Simulation summary

cubic CsLaTi2O6 (Pm-3m, No. 221), (110) surface plane / r²SCAN+rVV10 / ionization potential (IP): 5.08 eV
ZnO (Cmmm), (100) surface / r2SCAN / ionization potential (IP): 4.88 eV; vs measured: ZnO (P63mc): ionisation energy 7.82 eV (photoemission threshold)